Relaxed structures from a DFT study of La on Zr's site next to N on O's site in ZrO2 (P21/c)

They can include metastable forms and reference structures, such as a clean host or a free molecule. Learned potentials proposed many of the starting structures, and made any amorphous part.

A periodic cell (LaNO95Zr47, charge +3, net moment 1 μB), relaxed in r2SCAN:
144
Lattice="-4.2817 -10.4501 -5.2588 4.2817 -10.4501 5.2588 -11.1779 5.2251 5.2588" pbc="T T T"
Zr -3.343 -10.211 -3.708
O -4.958 -9.101 -2.736
O -4.484 -11.802 -2.489
O -4.461 -6.546 -2.529
O -7.753 -9.559 -1.89
O -2.625 -14.807 -1.819
O -2.608 -9.529 -1.826
Zr -6.041 -10.664 -1.545
Zr -6.106 -5.497 -1.547
Zr -3.808 -13.279 -1.09
Zr -8.98 -8.08 -1.111
Zr -3.837 -8.038 -1.112
O -2.049 -17.491 -0.866
O -7.24 -12.157 -0.825
O -2.089 -12.187 -0.801
O -7.278 -6.955 -0.802
O -12.425 -6.94 -0.807
O -2.165 -6.786 -0.787
O -5.382 -14.404 -0.112
O -0.22 -14.365 -0.112
O -10.548 -9.183 -0.102
O -5.397 -9.188 -0.142
O -0.318 -9.117 -0.137
O -10.534 -3.95 -0.118
O -5.509 -3.996 -0.087
O -0.245 -3.978 -0.127
O -0.061 -19.463 0.02
O -4.907 -11.719 0.112
O -10.08 -6.509 0.12
O -4.942 -6.493 0.102
O -8.182 -8.775 0.744
O -3.106 -3.518 0.713
O -3.056 -13.95 0.821
O -3.099 -8.668 0.788
O -13.241 -3.522 0.804
O -8.227 -3.514 0.817
Zr -1.331 -18.065 1.104
Zr -1.363 -12.854 1.1
Zr -6.484 -12.834 1.094
Zr -11.642 -7.629 1.11
Zr -6.5 -7.634 1.096
Zr -1.418 -7.518 1.086
Zr -11.596 -2.398 1.119
Zr -1.294 -2.475 1.166
Zr -6.547 -2.418 1.163
Zr 0.907 -15.495 1.449
Zr -4.275 -15.454 1.532
Zr -9.399 -10.211 1.538
Zr -4.254 -10.226 1.491
Zr 0.578 -10.105 1.474
Zr -9.406 -5.033 1.533
Zr -4.286 -5.012 1.542
Zr 0.933 -5.019 1.529
Zr -4.239 0.22 1.522
O -2.499 -0.914 1.685
O -2.54 -16.567 1.803
O -2.517 -11.297 1.79
O -12.836 -6.126 1.843
O -7.699 -11.36 1.855
O -7.735 -6.213 1.914
O -2.561 -6.065 1.852
O -7.661 -0.894 1.852
O -5.833 -14.326 2.515
O -10.977 -9.101 2.527
O -5.813 -9.097 2.492
O -0.882 -9.03 2.468
O -10.953 -3.909 2.529
O -5.84 -3.89 2.528
O -0.667 -3.885 2.522
O -5.827 1.333 2.523
O -0.608 -14.369 2.558
O -5.34 -11.788 2.731
O -0.251 -11.795 2.745
O -5.349 -6.558 2.731
O -0.211 -6.539 2.738
O -5.345 -17.021 2.75
O -10.48 -11.733 2.761
O -10.502 -6.571 2.765
O -10.448 -1.403 2.758
O -5.337 -1.343 2.75
N 2.431 -13.163 3.087
O 1.895 -14.408 3.303
O 1.322 -9.657 3.336
O -8.639 -14.802 3.436
O -3.497 -14.792 3.427
O -3.539 -9.602 3.445
O -8.566 -9.434 3.379
O -8.61 -4.333 3.411
O -3.484 -4.311 3.417
O -8.62 0.878 3.459
Zr -6.915 -15.893 3.743
Zr -12.072 -10.666 3.72
Zr -6.888 -10.651 3.693
Zr -1.841 -10.645 3.745
Zr -12.09 -5.453 3.712
Zr -11.922 -0.301 3.737
Zr -6.921 -5.457 3.762
Zr -1.779 -5.425 3.753
Zr -6.906 -0.22 3.761
Zr -4.693 -13.286 4.146
Zr -4.646 -8.024 4.121
Zr -9.822 2.401 4.148
Zr 0.143 -13.273 4.241
Zr -9.723 -13.219 4.152
O 2.173 -12.453 4.202
Zr -9.825 -8.039 4.172
Zr 0.416 -8.017 4.156
Zr -9.794 -2.896 4.168
Zr -4.677 -2.824 4.153
O -2.933 -6.965 4.439
O -2.944 -12.21 4.45
O -8.096 -12.086 4.505
O -8.114 -1.759 4.465
O -8.226 -6.756 4.763
O -6.236 -9.162 5.127
O -6.243 -3.973 5.132
O -1.112 -9.193 5.157
O -5.743 -6.527 5.32
O -10.936 -11.659 5.357
O -5.746 -11.704 5.367
O -0.657 -11.748 5.384
O -10.963 -6.457 5.404
O -0.629 -6.5 5.383
O -10.909 -1.294 5.371
O -5.782 -1.271 5.384
O -10.963 3.894 5.449
O -9.008 -8.835 5.981
O 1.279 -8.775 5.994
O -3.899 -3.506 6.041
O -3.921 -8.719 6.06
O -9.053 -3.688 6.095
O -9.085 1.721 6.057
Zr -7.227 -7.789 6.3
Zr -7.332 -2.379 6.347
Zr -2.201 -7.626 6.381
Zr -5.079 -5.011 6.749
Zr -5.047 -10.253 6.773
O -3.382 -6.112 7.076
O -8.551 -0.91 7.074
O -8.558 -11.342 7.161
O -6.552 -3.758 7.708
O -6.614 -9.223 7.762
O -6.295 -6.622 7.849
La -7.81 -5.18 9.04

A periodic cell (LaNO95Zr47, charge +1, net moment 1 μB), relaxed in r2SCAN:
144
Lattice="-4.2817 -10.4501 -5.2588 4.2817 -10.4501 5.2588 -11.1779 5.2251 5.2588" pbc="T T T"
Zr -3.365 -10.223 -3.727
O -4.968 -9.105 -2.735
O -4.491 -11.791 -2.496
O -4.49 -6.571 -2.524
O -7.761 -9.532 -1.866
O -2.638 -14.802 -1.819
O -2.643 -9.574 -1.817
O -2.661 -4.421 -1.791
Zr -6.046 -10.657 -1.544
Zr -6.063 -5.447 -1.541
Zr -3.836 -13.282 -1.113
Zr -8.966 -8.057 -1.101
Zr -3.847 -8.057 -1.111
O -2.085 -17.44 -0.834
O -7.241 -12.158 -0.808
O -2.125 -12.196 -0.826
O -12.382 -6.969 -0.815
O -2.111 -6.973 -0.827
O -7.291 -6.89 -0.745
O -0.292 -9.147 -0.15
O -5.415 -14.397 -0.113
O -0.229 -14.382 -0.121
O -10.533 -9.173 -0.105
O -5.42 -9.182 -0.123
O -10.526 -3.954 -0.114
O -5.413 -3.974 -0.117
O -0.225 -3.985 -0.104
O -0.114 -19.505 -0.01
O -4.916 -11.715 0.122
O -10.065 -6.493 0.138
O -4.929 -6.502 0.101
O -3.08 -13.96 0.801
O -8.186 -8.757 0.771
O -3.115 -8.692 0.813
O -8.171 -3.562 0.789
O -13.275 -3.512 0.81
O -3.111 -3.483 0.857
Zr -1.326 -18.062 1.099
Zr -1.382 -12.853 1.111
Zr -6.481 -12.83 1.11
Zr -11.636 -7.62 1.106
Zr -6.494 -7.627 1.106
Zr -1.395 -7.575 1.09
Zr -11.608 -2.399 1.113
Zr -6.471 -2.407 1.08
Zr -1.341 -2.424 1.098
Zr 0.688 -10.134 1.423
Zr -4.269 -15.457 1.53
Zr 0.927 -15.459 1.545
Zr -9.402 -10.203 1.544
Zr -4.259 -10.232 1.515
Zr -4.255 -5.014 1.506
Zr 0.898 -5.013 1.526
Zr -4.238 0.224 1.505
Zr -9.398 -5.017 1.551
O -2.561 -16.586 1.827
O -2.541 -11.332 1.815
O -12.813 -6.105 1.817
O -2.533 -6.068 1.811
O -7.648 -0.899 1.815
O -2.509 -0.871 1.774
O -7.695 -11.323 1.851
O -7.774 -6.276 2.036
O -5.832 -14.326 2.52
O -0.68 -14.337 2.498
O -10.98 -9.097 2.539
O -5.818 -9.099 2.505
O -0.867 -9.065 2.473
O -10.947 -3.905 2.519
O -5.843 -3.902 2.512
O -0.686 -3.887 2.516
O -5.827 1.338 2.51
O -5.355 -11.794 2.744
O -0.195 -11.782 2.714
O -5.336 -6.558 2.715
O -0.21 -6.55 2.74
O -10.479 -1.365 2.744
O -5.328 -1.356 2.734
O -5.357 -17.022 2.757
O -10.485 -11.729 2.768
O -10.5 -6.581 2.78
O 1.406 -9.543 3.269
O -8.654 -14.815 3.444
O -3.489 -14.779 3.413
O -8.58 -9.404 3.443
O -8.587 -4.281 3.404
O -8.616 0.867 3.443
O -3.528 -9.613 3.462
O -3.526 -4.363 3.463
Zr -6.923 -15.891 3.745
Zr -12.097 -10.681 3.735
Zr -6.904 -10.663 3.716
Zr -1.776 -10.672 3.732
Zr -12.116 -5.458 3.712
Zr -6.844 -5.352 3.698
Zr -1.78 -5.422 3.741
Zr -12.081 -0.245 3.744
Zr -6.889 -0.213 3.737
Zr -4.646 -8.05 4.12
Zr 0.412 -8.03 4.14
Zr -9.816 -2.822 4.149
Zr -4.682 -13.296 4.152
Zr 0.447 -13.303 4.152
Zr -9.783 -13.239 4.162
Zr -9.93 -8.071 4.187
Zr -4.654 -2.807 4.157
Zr -9.818 2.376 4.182
O 2.199 -12.4 4.408
O -2.943 -6.979 4.424
O -8.098 -1.717 4.44
O -2.959 -12.193 4.45
O -8.095 -12.134 4.463
O -8.415 -6.505 4.952
O -6.247 -9.183 5.123
O -1.123 -9.18 5.147
O -6.234 -3.932 5.127
O -5.82 -6.506 5.284
O -10.941 -11.672 5.379
O -5.751 -11.718 5.371
O -0.627 -11.723 5.356
O -11.043 -6.482 5.358
O -0.65 -6.487 5.382
O -10.945 -1.28 5.371
O -5.768 -1.245 5.381
O -10.868 3.894 5.461
O 1.265 -8.774 5.986
O -9.044 -8.694 6.089
O -3.963 -8.691 6.081
O -9.098 -3.494 6.052
O -3.914 -3.475 6.07
O -9.054 1.703 6.071
N -8.573 -6.125 6.278
Zr -7.349 -2.355 6.346
Zr -7.167 -7.791 6.391
Zr -2.213 -7.622 6.374
Zr -5.06 -10.282 6.798
Zr -5.09 -4.997 6.758
O -8.529 -11.331 7.076
O -3.372 -6.08 7.052
O -8.55 -0.885 7.082
O -6.575 -3.767 7.696
O -6.667 -9.194 7.805
O -6.146 -6.673 7.889
La -7.839 -5.348 8.999

A periodic cell (LaNO95Zr47), relaxed in r2SCAN:
144
Lattice="-4.2817 -10.4501 -5.2588 4.2817 -10.4501 5.2588 -11.1779 5.2251 5.2588" pbc="T T T"
Zr -3.411 -10.435 -3.557
O -4.988 -9.135 -2.681
O -4.468 -6.584 -2.528
O -4.524 -11.835 -2.426
O -2.658 -14.843 -1.777
O -7.806 -9.588 -1.814
O -2.663 -4.415 -1.799
O -2.623 -9.623 -1.744
Zr -6.087 -10.664 -1.488
Zr -6.047 -5.449 -1.539
Zr -3.825 -13.312 -1.061
Zr -3.828 -8.076 -1.101
Zr -8.965 -8.043 -1.112
O -1.992 -17.515 -0.858
O -7.247 -12.201 -0.813
O -2.092 -12.209 -0.841
O -12.387 -6.968 -0.825
O -7.224 -6.982 -0.839
O -2.084 -6.999 -0.839
O -5.408 -14.418 -0.095
O -0.252 -14.365 -0.127
O -10.54 -9.168 -0.126
O -5.417 -9.192 -0.087
O -0.235 -9.189 -0.12
O -5.427 -3.974 -0.12
O -0.242 -4.011 -0.095
O -10.577 -3.942 -0.097
O -10.053 -6.483 0.105
O -4.911 -6.505 0.098
O -4.93 -11.726 0.153
O -3.08 -13.928 0.845
O -8.217 -8.69 0.818
O -3.111 -8.688 0.831
O -8.244 -3.456 0.833
O -3.134 -3.514 0.862
O -13.847 -3.351 0.863
Zr -1.264 -18.054 1.121
Zr -6.496 -12.849 1.118
Zr -1.335 -12.847 1.098
Zr -11.627 -7.629 1.085
Zr -6.487 -7.616 1.097
Zr -1.362 -7.619 1.101
Zr -1.391 -2.468 1.123
Zr -6.486 -2.387 1.09
Zr -11.557 -2.328 1.122
Zr -4.254 -15.462 1.54
Zr 0.907 -15.437 1.512
Zr -9.398 -10.21 1.508
Zr -4.253 -10.236 1.539
Zr 0.88 -10.229 1.496
Zr -9.41 -5.005 1.523
Zr -4.286 -5.032 1.529
Zr 0.898 -5.02 1.523
Zr -4.227 0.22 1.507
O -2.509 -16.545 1.784
O -7.689 -11.333 1.83
O -2.528 -11.316 1.798
O -7.664 -6.068 1.778
O -2.527 -6.091 1.809
O -12.756 -6.047 1.791
O -2.501 -0.873 1.803
O -7.655 -0.84 1.79
O -5.817 -14.322 2.529
O -0.684 -14.348 2.497
O -10.972 -9.086 2.508
O -5.84 -9.101 2.526
O -0.808 -9.092 2.481
O -11.019 -3.855 2.506
O -5.843 -3.879 2.503
O -0.68 -3.908 2.536
O -5.817 1.351 2.503
O -5.336 -17.019 2.743
O -0.213 -11.813 2.721
O -10.495 -11.7 2.693
O -10.477 -6.564 2.738
O -5.356 -6.578 2.735
O -0.194 -6.567 2.738
O -10.485 -1.338 2.734
O -5.336 -1.346 2.719
O -5.357 -11.788 2.771
O -8.609 -14.766 3.446
O -8.652 -9.591 3.447
O 1.406 -9.58 3.385
O -3.512 -14.826 3.466
O -3.528 -9.604 3.477
O -8.689 -4.373 3.452
O -3.523 -4.378 3.465
O -8.649 0.878 3.456
Zr -6.925 -15.89 3.731
Zr -1.759 -10.654 3.716
Zr -12.081 -10.647 3.732
Zr -6.893 -10.625 3.732
Zr -6.934 -5.441 3.723
Zr -1.783 -5.442 3.731
Zr -12.093 -0.227 3.738
Zr -6.905 -0.207 3.705
Zr -12.046 -5.454 3.753
Zr -9.728 -13.137 3.985
Zr 0.444 -8.024 4.15
Zr -4.693 -2.838 4.141
Zr -4.675 -13.283 4.159
Zr 0.452 -13.299 4.158
Zr -9.827 -8.054 4.15
Zr -4.684 -8.048 4.158
Zr -9.842 -2.826 4.161
Zr -9.857 2.394 4.168
O -2.946 -12.205 4.421
O -8.08 -6.998 4.401
O -2.938 -6.986 4.429
O -8.103 -1.737 4.396
O 2.183 -12.375 4.476
O -8.016 -12.191 4.483
O -6.266 -3.953 5.109
O -6.248 -9.175 5.156
O -1.087 -9.168 5.158
O -10.921 -11.619 5.326
O -5.775 -6.477 5.344
O -5.775 -1.247 5.34
N -10.816 -14.252 5.405
O -5.755 -11.705 5.414
O -0.627 -11.712 5.358
O -10.949 -6.501 5.351
O -0.62 -6.487 5.381
O -10.936 -1.289 5.367
O -10.895 3.806 5.532
O 1.334 -8.777 6.029
O -9.08 -8.719 6.072
O -3.938 -8.673 6.092
O -9.086 -3.464 6.07
O -3.942 -3.473 6.069
O -9.07 1.728 6.097
Zr -7.362 -2.356 6.311
Zr -7.355 -7.586 6.374
Zr -2.199 -7.612 6.363
Zr -5.106 -10.189 6.805
Zr -5.108 -5.013 6.762
O -8.576 -6.094 6.958
O -3.351 -6.06 7.05
O -8.538 -11.351 7.057
O -8.545 -0.86 7.059
O -6.576 -3.743 7.691
O -6.722 -9.116 7.792
O -6.112 -6.614 7.948
La -7.786 -5.29 9.121
